Compound	Space group	System	Method	Remark	Result
FeB-type TiSi	-	substitutional bismuth impurity at the silicon site, 12.5% Bi	DFT-LDA	-	unit-cell parameter a 6.514 Å; length of lattice vector b 3.697 Å; c-axis length 5.002 Å; doped-site bond distance d_avg, averaged over the 9 nearest neighbours 2.736 Å; atomic volume change ΔΩ/Ω0 5.981 %
Ru3Ga	P63/mmc, No. 194	-	RPBE	-	density of states within about 0.2 eV of the Fermi energy 1.347 states/eV per atom; spin polarization near EF 16.31 %; largest local magnetic moment (spin contribution) 0.261 Bohr magnetons
SrCaCu2Sb2(11-20)	P-3m1, No. 164	4.5 Å film	DFT (PBE)	-	electron affinity 2.98 eV
RbKSn2O3	R-3m, No. 166	neutral vacant rubidium site, under +1% of biaxial strain in the (0001) plane (on the ordered crystal's own axes), 28-atom cell, from the pure elements	LAK	doubtful: it includes the strain energy of another functional's geometry	formation energy 2.76 eV
In2GaAs2Sb	P3m1	Te substituting for As (next to 4 In), 1 in 8	DFT (PBE)	-	density of states within about 0.4 eV of the Fermi energy 0.135 states/eV per atom
ordered GaP0.5As0.5(11-20)	P3m1, No. 156	3.9 Å film	PET-OMAD-S (machine-learned potential)	-	surface energy σ 0.60 J/m^2
ordered Mg0.5Cd0.5S	R3m, No. 160	substitutional bromine impurity at the sulfur site (next to 1 Cd and 3 Mg), 1 in 14	DFT (PBEsol)	-	unit-cell parameter a 4.119 Å; c-axis length 19.95 Å; doped-site bond distance d_avg, averaged over the 4 nearest neighbours 2.801 Å; atomic volume change ΔΩ/Ω0 3.313 %
LaNi2Ge2	I4/mmm, No. 139	-	DFT-LDA	-	ΔEf -0.67 eV atom⁻¹